compound  system  method  remark  nearest-neighbour distance d$_{NN}$ of Ar (neighbour: O), charge +3 [Å]  nearest-neighbour distance d$_{NN}$ of Ar (neighbour: Dy), charge +1 [Å]  nearest-neighbour distance d$_{NN}$ of Ar (neighbour: O), charge 0 [Å]  nearest-neighbour distance d$_{NN}$ of Ar (neighbour: O), charge -1 [Å]  nearest-neighbour distance d$_{NN}$ of Ar (neighbour: O), charge -2 [Å]
bixbyite dysprosium sesquioxide  interstitial Ar (Ar$_{\mathrm{i}}$)  DD-RSH-CAM  this charge state isn't settled  2.45  2.53  2.54  2.52  2.50